Simulation summary

1. IrRh2Al4 [Cmmm]: HSE06 formation energy -1.10 eV/atom